DFT results

Crystal  Symmetry  System  Theory  Result  expt.
Cr5C3  R-3m  -  r2SCAN  crystallographic density D$_x$ 5.96 g cm⁻³; cohesive energy 4.96 eV per atom; density of states at the Fermi energy 0.54 per eV per atom  -
Al$_2$B (aluminum boride)  P2/m  -  r2SCAN  crystallographic density D$_x$ 2.79 g cm⁻³; E$_{compound}$ − E$_{competing}$ phases 45 meV per atom; cohesive energy 4.44 eV per atom; density of states at the Fermi energy 0.26 per eV per atom  -
AlV$_6$N$_7$ (aluminum vanadium nitride)  R$\bar{3}$m  -  r2SCAN  crystallographic density D$_x$ 6.04 g cm⁻³; E$_{compound}$ − E$_{competing}$ phases 71 meV per atom; cohesive energy 5.98 eV per atom; density of states at the Fermi energy 0.14 per eV per atom  -
Ni$_2$Al$_2$O$_5$ (nickel aluminum oxide)  Pmma  -  r2SCAN+U  crystallographic density D$_x$ 4.93 g cm⁻³; E$_{compound}$ − E$_{competing}$ phases 21 meV per atom  -
Zn$_4$As$_2$Se  P3m1  -  r2SCAN+rVV10  crystallographic density D$_x$ 5.54 g cm⁻³; cohesive energy 2.55 eV per atom  -
MgAl$_2$SiO$_6$  Pnma  -  r2SCAN  crystallographic density D$_x$ 3.64 g cm⁻³; E$_{compound}$ − E$_{competing}$ phases 34 meV per atom; cohesive energy 6.22 eV per atom  -
SnMoO$_5$ (tin molybdenum oxide)  C2/m  -  r2SCAN+rVV10  crystallographic density D$_x$ 5.44 g cm⁻³; E$_{compound}$ − E$_{competing}$ phases 87 meV per atom; cohesive energy 5.33 eV per atom  -
intermetallic CoIr$_7$  Fm$\bar{3}$m  -  r2SCAN  crystallographic density D$_x$ 20.90 g cm⁻³; E$_{compound}$ − E$_{competing}$ phases 1 meV per atom; cohesive energy 6.82 eV per atom; density of states at the Fermi energy 0.76 per eV per atom  -
KV2NSe2  P4/mmm  -  r2SCAN  crystallographic density D$_x$ 4.51 g cm⁻³; E$_{compound}$ − E$_{competing}$ phases 42 meV per atom; cohesive energy 4.55 eV per atom; density of states at the Fermi energy 0.36 per eV per atom  -
Ni2MoS5  Pm  -  r2SCAN+rVV10  crystallographic density D$_x$ 4.10 g cm⁻³; E$_{compound}$ − E$_{competing}$ phases 159 meV per atom; cohesive energy 4.42 eV per atom  -
CrHfO5  Pnnm  -  r2SCAN+rVV10  crystallographic density D$_x$ 5.92 g cm⁻³; E$_{compound}$ − E$_{competing}$ phases 26 meV per atom; cohesive energy 6.13 eV per atom  -
FeOs  P4/nmm  -  r2SCAN  crystallographic density D$_x$ 15.65 g cm⁻³; E$_{compound}$ − E$_{competing}$ phases 134 meV per atom; cohesive energy 6.26 eV per atom; density of states at the Fermi energy 0.79 per eV per atom  -
BiAlSe2F4  P1  -  r2SCAN+rVV10  crystallographic density D$_x$ 5.32 g cm⁻³; E$_{compound}$ − E$_{competing}$ phases 51 meV per atom; cohesive energy 4.34 eV per atom  -
intermetallic YBeZn$_4$  P$\bar{6}$m2  -  r2SCAN  crystallographic density D$_x$ 6.40 g cm⁻³; E$_{compound}$ − E$_{competing}$ phases 46 meV per atom; cohesive energy 2.59 eV per atom; density of states at the Fermi energy 0.29 per eV per atom  -
Co$_7$TaO$_{12}$ (cobalt tantalum oxide)  P1  -  r2SCAN+U  crystallographic density D$_x$ 6.66 g cm⁻³; E$_{compound}$ − E$_{competing}$ phases 142 meV per atom  -
AgAlO2  P63/mmc  -  r2SCAN  crystallographic density D$_x$ 6.30 g cm⁻³; E$_{compound}$ − E$_{competing}$ phases -59 meV per atom; cohesive energy 5.21 eV per atom  -
intermetallic La$_2$Ni$_{17}$  P6/mmm  -  r2SCAN  crystallographic density D$_x$ 8.72 g cm⁻³; E$_{compound}$ − E$_{competing}$ phases 109 meV per atom; cohesive energy 4.62 eV per atom; density of states at the Fermi energy 0.99 per eV per atom  -
LaYMgO$_4$ (lanthanum yttrium magnesium oxide)  Pnma  -  r2SCAN  crystallographic density D$_x$ 4.84 g cm⁻³; E$_{compound}$ − E$_{competing}$ phases 66 meV per atom; cohesive energy 6.50 eV per atom  -
In2Tc2O7  Fd-3m  -  r2SCAN  crystallographic density D$_x$ 7.01 g cm⁻³; E$_{compound}$ − E$_{competing}$ phases 43 meV per atom; cohesive energy 5.09 eV per atom  -
LaPtC$_2$ (lanthanum platinum carbide)  Amm2  -  r2SCAN  crystallographic density D$_x$ 9.51 g cm⁻³; E$_{compound}$ − E$_{competing}$ phases 278 meV per atom; cohesive energy 6.57 eV per atom; density of states at the Fermi energy 0.37 per eV per atom  -
ZrSnW$_2$N$_6$ (zirconium tin tungsten nitride)  C2/c  -  r2SCAN+rVV10  crystallographic density D$_x$ 7.50 g cm⁻³; E$_{compound}$ − E$_{competing}$ phases 112 meV per atom; cohesive energy 6.15 eV per atom  -
niobium phosphide  P$\bar{6}$m2  -  r2SCAN  crystallographic density D$_x$ 6.42 g cm⁻³; cohesive energy 6.00 eV per atom; density of states at the Fermi energy 0.192 per eV per atom  NbP (β, I41md): density 6.48 g/cm³
RuPd$_3$P$_5$ (ruthenium palladium phosphide)  Pc  -  r2SCAN+rVV10  crystallographic density D$_x$ 6.82 g cm⁻³; E$_{compound}$ − E$_{competing}$ phases 76 meV per atom; cohesive energy 4.69 eV per atom; density of states at the Fermi energy 0.20 per eV per atom  -
Cu$_3$PdSbSe$_5$  P2$_1$2$_1$2$_1$  non-spin-polarized  r2SCAN+rVV10  crystallographic density D$_x$ 6.32 g cm⁻³; cohesive energy 3.57 eV per atom; density of states at the Fermi energy 0.56 per eV per atom  -
Ni$_2$CuSi$_2$ (nickel copper silicide)  P2$_1$/m  -  r2SCAN  crystallographic density D$_x$ 6.79 g cm⁻³; E$_{compound}$ − E$_{competing}$ phases 72 meV per atom; cohesive energy 4.82 eV per atom; density of states at the Fermi energy 0.29 per eV per atom  -
nitinol  Cc  -  r2SCAN  crystallographic density D$_x$ 6.64 g cm⁻³; E$_{compound}$ − E$_{competing}$ phases 27 meV per atom; cohesive energy 5.04 eV per atom; density of states at the Fermi energy 0.69 per eV per atom  TiNi (austenite, Pm-3m): density 6.45 g/cm³
Cr$_2$Ga$_3$Si (chromium gallium silicide)  P4mm  -  r2SCAN  crystallographic density D$_x$ 6.08 g cm⁻³; E$_{compound}$ − E$_{competing}$ phases 82 meV per atom; cohesive energy 3.43 eV per atom; density of states at the Fermi energy 0.23 per eV per atom  -
Ti$_3$Te$_7$ (titanium telluride)  P$\bar{3}$  -  r2SCAN+rVV10  crystallographic density D$_x$ 6.16 g cm⁻³; E$_{compound}$ − E$_{competing}$ phases 75 meV per atom; cohesive energy 3.90 eV per atom; density of states at the Fermi energy 0.56 per eV per atom  -
aluminum vanadate  P2/c  -  r2SCAN  crystallographic density D$_x$ 4.32 g cm⁻³; E$_{compound}$ − E$_{competing}$ phases 63 meV per atom; cohesive energy 6.07 eV per atom  -
TbInSiO5  C2/c  -  r2SCAN  crystallographic density D$_x$ 5.96 g cm⁻³; E$_{compound}$ − E$_{competing}$ phases 51 meV per atom  -
TiSbCO$_5$  P2$_1$/c  -  r2SCAN+U+rVV10  crystallographic density D$_x$ 4.32 g cm⁻³; E$_{compound}$ − E$_{competing}$ phases 126 meV per atom  -
Mo$_2$Mn$_4$Ga$_3$C$_3$ (molybdenum manganese gallium carbide)  Cmcm  -  r2SCAN  crystallographic density D$_x$ 7.38 g cm⁻³; cohesive energy 4.77 eV per atom; density of states at the Fermi energy 0.358 per eV per atom  -